Computed values

A surface Mo atom (bonded to 2 O and 10 Mo, and to N of the adsorbate; 1.0 Å below the adsorbate-free surface's top heavy atom) beside the adsorbed product of the step Ti(NMe2)4 → Ti(NMe2)3* + NMe2* on Mo(110) surface with a 1/2 ML (2×1) oxygen overlayer in threefold sites (coverage 0.89 per nm²) was studied in r2SCAN ΔSCF on r2SCAN+rVV10 geometries (remark: its lab check passed, but had no case like this; the product may have lower forms), where its binding energy Eb of the molybdenum 3d5/2 level with respect to the Fermi energy after calibration to one experimental line equals 228.39 eV, its EB(Mo 3d5/2) − EB(substrate Mo 3d5/2) equals 0.50 eV, its ΔBE_initial(Mo 3d5/2) vs. substrate peak equals 0.55 eV and its ΔBE_final(Mo 3d5/2) vs. substrate peak equals -0.05 eV.

Within GGA-PBEsol, the band of the symmetric Si-Cl stretch of Cl bonded to Si (mixed with the skeletal bend at Si bonded to C, two Cl and O; one mode per cell) at the reacting site after the step O-H* + Si(nPr)Cl3 → O-Si(nPr)Cl2* + HCl on α-cristobalite SiO2(101) with 4.9 single silanols per nm² (1.6 nm² cell) (remark: the product may have lower forms) is found to have an avg. bond length (stretching bonds) of 2.059 Å.

Within HSE, Ca-Ge co-doped wurtzite GaN with 16.7% Ca and 16.7% Ge on the cation sites (stress-free, one quasi-random Ga32Ca8Ge8N48 cell) (remark: the same calculation in r2SCAN+rVV10 missed its lab check) is found to have an ε∞,⊥ of 5.21 and an ε∞,∥ of 5.29.

gaseous SiH(NHtBu)2 (name: bis(tert-butylamido)hydridosilicon) was studied in ωB97X-D3(BJ), where its ZPE correction equals 7.819 eV.

Within r2SCAN+rVV10, the reaction H2(g) + Cl* → H* + HCl(g) (exchange with a surface group; the two bonds swap partners) at a surface Si atom on Cl-terminated Si(001)-(2×1) with one subsurface Ge atom directly below the reaction site (2.36 nm² cell) is found to have an interatomic distance of the newly created H-Si bond in the reaction product of 1.49 Å.

Within LAK on r2SCAN geometries, an O atom (bonded to 2 Ga and 1 Zn; 3.48 Å from the defect) at an O vacancy (charge +2; the missing O was bonded to 1 In and 2 Ga; nearest metals Ga at 2.2 Å, In at 2.5 Å, Ga at 2.7 Å, Ga at 3.2 Å and In at 3.7 Å) in amorphous InGaZnO4 (cooled at 3 K/ps) (remark: such values missed their lab check; a learned potential made the glass; includes a lasting rearrangement of the glass) is found to have a ¹⁷O quadrupole coupling constant (C_Q) of 4.57 MHz.

Within ωB97M-V//ωB97X-D3(BJ), Cl atom elimination from YCl₂I upon gas-phase electron capture to leave the YClI⁻ anion (remark: not checked against measurements) is found to have a thermochemical threshold at 0 K of 3.64 eV.

gaseous CdCl (name: cadmium monochloride) was studied in PBE0-D3(BJ)//ωB97X-D3(BJ) (remark: not checked against measurements), where its vertical ionisation energy (VIE) equals 8.73 eV, its adiabatic IE equals 8.66 eV, its vertical EA equals 1.99 eV, its adiabatic EA equals 2.24 eV and its anion VDE equals 2.56 eV.

Within ωB97M-V//ωB97X-D3(BJ), the gas-phase reaction As(OH)⁺ → As + OH⁺ (remark: not checked against measurements) is found to have a ΔE_diss(0 K) of 7.89 eV.

One Xe atom in a-BN (sp²) was studied in r2SCAN on r2SCAN+rVV10 geometries (remark: not checked against measurements; the glass is a bond-switching model), where its solution energy E_sol at the lowest-energy site (gas-phase reference, negative = bound, median over 5 simulation cells) equals 0.34 eV.

Ti on Al(110) in pseudomorphic registry was studied in RPBE (remark: the same calculation in r2SCAN+rVV10 missed its lab check on wetting), where its energy cost per film atom of growing monolayer 1 from strain-free bulk metal (negative when wetting is favoured) equals 0.33 eV, its layer 2 addition energy per atom, relative to the equilibrium bulk metal equals -0.12 eV, its layer 3 addition energy per atom, relative to the equilibrium bulk metal equals 0.05 eV, its difference in surface energy between the 1 ML-covered and clean substrate, film atoms referenced to the bulk metal equals 0.45 J/m2, its Eb per atom at 1 ML vs. free atoms (positive = bound) equals 4.48 eV and its energy per film atom to move the first monolayer from on top of the substrate to just below its top layer equals -1.01 eV.

Within HSE06-D3(BJ)//r2SCAN+rVV10, the reaction N-H* + HfCl4 → N-HfCl3* + HCl at a full inhibitor layer of acetylacetone (enol) (bound by Hacac + NH2* → C5H7O2* + NH3; 3.4 per nm²) on a-Si₃N₄ with 4.3 NH₂/nm² and 4.3 NH/nm² (1.16 nm² cell) (remark: not checked against measurements; an unconfirmed saddle; its edge-sharing tetrahedra may be unusually reactive; one patch of a glass that a learned potential made; the slab has a lower form) is found to have a transition-state energy relative to the separated reactants of 1.48 eV, an activation barrier from the adsorbed state of 2.96 eV and a transition-state energy difference between the inhibited and uninhibited surfaces (inhibited − uninhibited, each at its best site) of 2.97 eV.

gaseous [AlMe2(SH)]2 was studied in PBE0-D3(BJ), where its Al-C internuclear separation (center-ligand) equals 1.951 Å, its Al-S internuclear separation (center-ligand) equals 2.384 Å, its IAO net atomic charge on the central aluminum atom equals 0.93 e, its central-atom Al charge from Bader charge analysis equals 2.31 e and its r(M···M) between the two central atoms equals 3.177 Å.

the reaction AlH* → Al* + H* on Al-terminated RuAl(100) was studied in harmonic transition-state theory on optB88-vdW//rev-vdW-DF2 (remark: the same calculation in rev-vdW-DF2 missed its lab check on barriers), where its log10 k_fwd (s⁻¹) at 200 °C equals 6.2, its log10 k_fwd (s⁻¹) at 300 °C equals 7.3, its log10 k_fwd (s⁻¹) at 400 °C equals 8.1 and its log10 of the reverse rate constant in s⁻¹ at 300 °C, per site at unit coverages equals 9.9.

the intermediate in the aqueous cleavage of the In-N bond of [In(OH)3-NH2]⁻ (a cluster model of InN in an alkali) by HF (3 further explicit waters, etchant at 1 mol/L, a path on which the metal first binds the new group; at this point: with the bond whole and a new group other than water on the metal) was studied in ωB97M-V/SMD//B3LYP-D4, where its Wiberg bond order (WBO) of the indium–nitrogen bond to the leaving group equals 0.31, its IAO net charge q(In) of the central atom equals 1.57 e, its q_IAO(leaving N) equals -0.81 e and its Wiberg index of the In–F bond just formed equals 0.35.

A Ca atom occupying an In lattice site in bixbyite In₂O₃ (charge +1, spin 1, on the In site with 6 O at a mean 2.18 Å, about Ci symmetry, nucleus: O with 2 In at 2.15 to 2.23 Å and 1 Ca at 2.37 Å, with the most spin, mean of 2 alike) was studied in HSE (remark: a lower, rearranged state exists), where its smallest-magnitude principal value of the ¹⁷O hyperfine tensor equals 36.5 MHz, its intermediate-magnitude principal value of the ¹⁷O hyperfine tensor equals 37.5 MHz, its largest-magnitude principal value of the ¹⁷O hyperfine tensor equals -134 MHz and its core-polarization contribution to the ¹⁷O isotropic hyperfine coupling constant equals 48.9 MHz.

Within rev-vdW-DF2, (CH3)2NH adsorbed on the clean Ru(0001) surface (coverage 0.99 per nm², intact) (remark: the same calculation in r2SCAN+rVV10 missed its lab check) is found to have an adsorption energy (negative if bound) of -1.41 eV.

Within HSE06 on r2SCAN geometries, an In atom (bonded to 6 O at 2.05 to 2.26 Å) in amorphous indium gallium zinc oxide with an atomic ratio of In:Ga:Zn = 1:2:1 (defect-free, quenched sample 1) (remark: such values missed their lab check, which had only other elements; a learned potential made the glass) is found to have an indium-115 quadrupolar coupling C_Q of -215 MHz.

a single F adatom on bare TiN(100) was studied in r2SCAN+rVV10 (remark: the program warned about an electronic state), where its shortest interatomic distance to Ti at the top of the lowest hopping barrier equals 2.19 Å, its transition-state height above the clean surface's topmost atom, for the lowest-barrier hop equals 1.67 Å, its Bader charge at the transition state for the most favourable hop equals -0.78 e and its abs(μ_spin) on the adatom (Hirshfeld, easiest-hop saddle) equals 0.00 μB.

Within r2SCAN+rVV10, Ni_5 on fully CH₃-terminated Si(111) (one CH₃ on each top Si atom) (remark: this method missed its lab check; reactions weren't searched for, so a lower one may exist) is found to have an energy difference E(surface bonds broken) − E(lowest intact form) of 0.00 eV.

Within r2SCAN molecular dynamics, one impact of a neutral 14.3 eV Xe atom on clean Pt(111) (incident at 45° from the normal, on a line that passes 1.37 Å from Pt at the top and 0.74 Å from Pt at the top, slab at 0 K) (remark: not checked against measurements; one trajectory, not a mean) is found to have a number of substrate bonds left broken of 0.00.

Within RPBE//r2SCAN+rVV10, the reaction H* + H* → H2(g) (recombinative desorption) at the two atoms of one dimer (Si-H and Si-H) on otherwise clean Si(001)-(2×1) with one subsurface Sb atom directly below the reaction site (2.36 nm² cell) (remark: r2SCAN+rVV10 missed its lab check on barriers; a lower path may exist) is found to have an energy barrier of 2.45 eV and a backward barrier from the adsorbed products of 0.69 eV.

An O atom (bonded to 3 In and 1 Ga; 2.96 Å from the defect) at an O vacancy (charge +2; the missing O was bonded to 1 In and 2 Ga; nearest metals Ga at 2.0 Å, Ga at 2.1 Å, In at 2.2 Å, Ga at 3.2 Å and In at 3.2 Å) in a-In-Ga-O (cation ratio In:Ga = 3:1) was studied in r²SCAN (remark: not checked against measurements; a learned potential made the glass; without the cell's charged background, about 0.2 eV higher per unit of positive charge; with the core hole its sign may differ), where its initial-state O 1s core-level shift (CLS) from the mean O binding energy in the defect-free film equals 0.33 eV and its initial-state O 1s core-level binding energy shift relative to the same atom in the defect-free structure equals -0.09 eV.

Within HSE06 ΔSCF, an O atom (bonded to 2 Si at 1.62 to 1.65 Å with an angle of 140°; 3.3 Å from the defect's centre; 1.0 Å into the amorphous SiO2 from the Si/SiO2 interface at the channel's lower face) at a Si dangling bond (backed by three Si) (charge 0; spin moment 1 μB; 0.7 Å into the Si from the Si/SiO2 interface at the channel's lower face) in a stack of Al-doped HfO2/SiO2 on Si(001) (remark: atoms' shifts narrowly missed their lab check; one small model of the interface; the mean of any spin-split line) is found to have an O 1s CLS vs. the average BE in the interior of the defect-free a-SiO₂ layer atop the channel of -0.63 eV.

a reaction intermediate of MoO₂F₂ + AlH(CH₃)₂ → MoH(O)₂F + Al(CH₃)₂F (ligand exchange, gas phase) (singlet, with both the old and the new bonds) was studied in ωB97X-D3(BJ), where its r(Mo–F) of the scissile bond equals 2.12 Å, its bond order (Mayer) of the Mo–F bond broken on going from reactants to products equals 0.31, its r(Al–H) of the scissile bond equals 1.78 Å, its bond order (Mayer) of the Al–H bond broken on going from reactants to products equals 0.32, its Mo–H separation for the bond created by the reaction equals 1.81 Å and its Mo-H Mayer bond order (bond formed by the reaction) equals 0.59.

Within r2SCAN-D4/SMD//B3LYP-D4, the reaction GeH(SiH₃)F-H + F⁻ (Ge-H cleavage, aqueous, SiGe cluster model) (3 further explicit waters, etchant at 1 mol/L, associative path) (remark: this method missed its lab check; the change with temperature is unreliable; ωB97M-V's barriers for Ge and SiGe are far above those from measured etch rates) is found to have a log10 of the Eyring rate constant per bond (s⁻¹) at 80 °C and 1 M etchant of -6.3.

A Sb atom occupying a Zr lattice site in monoclinic ZrO₂ (space group P2₁/c) (charge -1, atom: O with 2 Zr at 2.08 to 2.11 Å and 1 Sb at 2.09 Å, 2.1 Å from the defect) was studied in r2SCAN ΔSCF (remark: such values missed their lab check), where its O 1s core-level shift relative to the same site in the perfect crystal equals 0.01 eV, its O 1s binding energy minus its site-averaged value in the defect-free lattice equals -0.22 eV, its initial-state component of the oxygen 1s XPS chemical shift, referenced to the same crystallographic site in the defect-free host equals 0.10 eV and its final-state contribution to the O 1s core-level shift relative to the same site in the perfect crystal equals -0.09 eV.

Within transition-state theory on HSE06-D3(BJ)//r2SCAN+rVV10 (no better than guessing on published processes), the initial uptake of BCl3 with no inhibitor on bare Si(100), with buckled dimers (p(2×2)) versus amorphous Si2N2O with 1.7 NH2, 3.4 OH and 3.4 NH per nm² (precursor at 10 Pa) (remark: r2SCAN+rVV10 missed its lab check on sticking probabilities; first steps on ideal surfaces, not a film's selectivity; one patch of a glass that a learned potential made; the slab has a lower form; this approach missed its lab check on selectivity; uptake on bare Si may be too high) is found to have a log10 of the ratio of the uptake rate on bare Si to that on Si₂N₂O at 400 °C of 0.0 and a log10 of the ratio of the uptake rate on bare Si to that on Si₂N₂O at 500 °C of -0.9.

the W adatom on Si-terminated W5Si3-type W5Si3(101) (top atoms shifted to the lowest form found in the cut's own cell) was studied in RPBE (remark: not checked against measurements; its lowest form is W on Si's site plus Si adatom; uses lower magnetic states in which it wasn't relaxed), where its E_f^eff at 300 °C (relative to stoichiometric bulk) equals 0.31 eV.

Within r²SCAN, interstitial-type O defect near the boundary of non-crystalline Al₂O₃ on non-crystalline InGaZn₄O₇ (2.5 Å into the amorphous InGaZn4O7 from interface 2, bonded to 3 In at charge 0, bonded to 3 In at charge -2) (remark: one site in one model; a metastable level in HSE06; the glass itself may hold the carrier; includes a wider rearrangement of the stack; not converged with the cell's size; the same calculation in HSE06 missed its lab check) is found to have a thermodynamic transition level ε(-1/-2) relative to the valence band maximum of amorphous InGaZn₄O₇ of 0.76 eV.

Within LAK on r2SCAN geometries, an O atom (bonded to 3 Ga; 3.71 Å from the defect) at interstitial H (charge -1; as a hydroxyl; nearest metals Ga at 2.3 Å, Zn at 2.4 Å, Ga at 2.5 Å, Ga at 2.6 Å and Ga at 2.7 Å) in a-Ga-Zn-O (cation ratio Ga:Zn = 5:1) (remark: such values missed their lab check; a learned potential made the glass; metals trap two of the electrons, and in HSE06 such forms are almost never as stable as charge +1; includes a lasting rearrangement of the glass) is found to have a ¹⁷O quadrupole coupling constant (C_Q) of 5.24 MHz.

Os on Hf's site in monoclinic HfO2 (space group P21/c) (net spin 1 μB at charge -3 and 0 μB at charge -4, in a metastable form at charge -3) was studied in r2SCAN + one-dimensional multiphonon theory with HSE06 coupling (remark: one charge is never the lowest (negative U); the repulsion is overstated; such values missed their lab check badly, and real capture can be far faster), where its direct NMP electron capture cross section, 300 K, charge state -3 equals 1.5e-20 cm².